Task: estimate the rev-vdW-DF2 result for the band of the wag of SiH2 bonded to two O (mixed with the Si-O stretch of OH bonded to Si; one mode per cell) at the reacting site after the step O-SiH3* + H2O → O-SiH2(OH)* + H2 (earlier: SiH3(NiPr2) binds at O-H and loses NiPr2 as HNiPr2) on alpha-cristobalite SiO2 (101) surface carrying 4.9 × 10¹⁴ single silanols/cm² (1.6 nm² surface cell) (remark: such values missed their lab check in r2SCAN+rVV10; the product may have lower forms).
Answer: harmonic wavenumber 900 1/cm

Task: estimate the PBEsol at r²SCAN's lattice result for a defect pair of carbon replacing oxygen and hydrogen in an interstitial position in o-hafnium oxide (Pca21, No. 29) (charge -3, at a 4-fold site of O, C1 symmetry, local vibrational mode: the highest of 4).
Answer: harmonic wavenumber 1465 1/cm

Task: estimate the RPBE at r²SCAN's lattice result for a defect pair of sulfur at a substitutional site and chlorine in an interstitial position in diamond cubic silicon (charge +1, Cs symmetry, local vibrational mode: the only one, mainly a stretch of Si-Cl).
Answer: ω_harm (64-site cell, 1 k-point) 531 1/cm

Task: estimate the ωB97X-D3(BJ) result for gaseous GeClI⁻ (doublet, anion of: chloroiodogermylene).
Answer: harmonic frequency 1 of 3 (lowest to highest) 94 1/cm, harmonic frequency 2 of 3 (lowest to highest) 196 1/cm and harmonic frequency 3 of 3 (lowest to highest) 313 1/cm